amorphous Ga-Zn-O with Ga:Zn = 2:1, O vacancy holding one H (charge 0; as H on metal; the missing O was bonded to 2 Ga and 1 Zn; nearest metals Zn at 1.7 Å, Ga at 1.8 Å, Ga at 2.2 Å, Zn at 3.8 Å and Zn at 3.8 Å) by r2SCAN meta-GGA (remark: not checked against measurements; a learned potential made the glass; the structure isn't a minimum in HSE06; it may ionize in a larger cell; this form is never the stable one in HSE06) => rms EPR linewidth ΔB_rms (whole pattern, In, Ga and H hyperfine structure) 127.0 mT, standard deviation of the full EPR spectrum due to In, Ga and H hyperfine splittings excluding the largest-contributing nucleus 9.5 mT, fractional spin participation ratio in a supercell of approximately 170 atoms 0.030
amorphous In-Ga-Zn oxide (In:Ga:Zn = 1:1:4), O vacancy holding one H (charge 0; with one electron trapped on metals) by r2SCAN meta-GGA (remark: not checked against measurements; a learned potential made the glass; such forms are almost never the stable ones; most sites may ionize in a larger cell; some sites have a separate and much higher structure than the next lower charge's) => standard deviation of the full EPR spectrum due to In, Ga and H hyperfine coupling, averaged over 11 sites 226.3 mT, lowest root-mean-square width of the overall ESR hyperfine envelope from In, Ga and H nuclei among 11 sites 8.3 mT, total In, Ga and H hyperfine broadening of the ESR signal (1σ), highest of 11 sites 730.6 mT, site-to-site scatter (1σ, 11 sites) in the standard deviation of the entire EPR pattern arising from In, Ga and H hyperfine interactions 263.8 mT
amorphous In-Zn-O with In:Zn = 1:5, O vacancy holding one H (charge 0; as H on metal; the missing O was bonded to 2 In and 1 Zn; nearest metals Zn at 2.0 Å, In at 2.1 Å, In at 2.6 Å, Zn at 2.8 Å and Zn at 3.0 Å) by r2SCAN meta-GGA (remark: not checked against measurements; a learned potential made the glass; it may ionize in a larger cell; this form is never the stable one in HSE06) => rms EPR linewidth ΔB_rms (whole pattern, In, Ga and H hyperfine structure) 250.1 mT, standard deviation of the full EPR spectrum due to In, Ga and H hyperfine splittings excluding the largest-contributing nucleus 10.8 mT, fractional spin participation ratio in a supercell of approximately 150 atoms 0.066
amorphous 3:1:1 indium-gallium-zinc oxide, O vacancy holding one H (charge 0; as H on metal; the missing O was bonded to 2 In and 2 Zn; nearest metals Zn at 1.9 Å, In at 2.3 Å, In at 2.3 Å, Zn at 2.5 Å and Zn at 3.1 Å) by r2SCAN meta-GGA (remark: not checked against measurements; a learned potential made the glass; it may ionize in a larger cell; this form is never the stable one in HSE06) => rms EPR linewidth ΔB_rms (whole pattern, In, Ga and H hyperfine structure) 463.1 mT, standard deviation of the full EPR spectrum due to In, Ga and H hyperfine splittings excluding the largest-contributing nucleus 27.6 mT, fractional spin participation ratio in a supercell of approximately 170 atoms 0.047
amorphous Ga-Zn oxide (Ga:Zn = 5:1), O vacancy holding one H (charge 0; as H on metal; the missing O was bonded to 3 Ga; nearest metals Ga at 1.5 Å, Ga at 2.9 Å, Ga at 3.1 Å, Ga at 3.2 Å and Ga at 3.3 Å) by r2SCAN meta-GGA (remark: not checked against measurements; a learned potential made the glass; this form is never the stable one in HSE06) => rms EPR linewidth ΔB_rms (whole pattern, In, Ga and H hyperfine structure) 70.3 mT, standard deviation of the full EPR spectrum due to In, Ga and H hyperfine splittings excluding the largest-contributing nucleus 26.3 mT, fractional spin participation ratio in a supercell of approximately 170 atoms 0.042
amorphous Ga-Zn-O with Ga:Zn = 1:1, O vacancy holding one H (charge 0; as H on metal; the missing O was bonded to 3 Ga; nearest metals Ga at 1.9 Å, Ga at 2.0 Å, Ga at 2.4 Å, Zn at 2.9 Å and Zn at 3.4 Å) by LAK on r2SCAN geometries (remark: not checked against measurements; a learned potential made the glass; it may ionize in a larger cell; this form is never the stable one in HSE06) => rms EPR linewidth ΔB_rms (whole pattern, In, Ga and H hyperfine structure) 151.9 mT, standard deviation of the full EPR spectrum due to In, Ga and H hyperfine splittings excluding the largest-contributing nucleus 58.1 mT, fractional spin participation ratio in a supercell of approximately 160 atoms 0.035
amorphous 4:2:3 indium-gallium-zinc oxide, O vacancy holding one H (charge 0; as H on metal; the missing O was bonded to 3 In and 1 Zn; nearest metals In at 1.9 Å, In at 2.4 Å, Zn at 2.5 Å, In at 2.6 Å and Zn at 3.6 Å) by r2SCAN meta-GGA (remark: not checked against measurements; a learned potential made the glass; it may ionize in a larger cell; this form is never the stable one in HSE06) => rms EPR linewidth ΔB_rms (whole pattern, In, Ga and H hyperfine structure) 680.9 mT, standard deviation of the full EPR spectrum due to In, Ga and H hyperfine splittings excluding the largest-contributing nucleus 26.4 mT, fractional spin participation ratio in a supercell of approximately 170 atoms 0.026
amorphous InGaZnO4, O vacancy holding one H (charge 0; as H on metal; the missing O was bonded to 3 In and 1 Zn; nearest metals Zn at 1.8 Å, In at 1.9 Å, In at 2.3 Å, In at 2.3 Å and Ga at 3.5 Å) by r2SCAN meta-GGA (remark: not checked against measurements; a learned potential made the glass; it may ionize in a larger cell; this form is never the stable one in HSE06) => rms EPR linewidth ΔB_rms (whole pattern, In, Ga and H hyperfine structure) 414.0 mT, standard deviation of the full EPR spectrum due to In, Ga and H hyperfine splittings excluding the largest-contributing nucleus 45.3 mT, fractional spin participation ratio in a supercell of approximately 170 atoms 0.050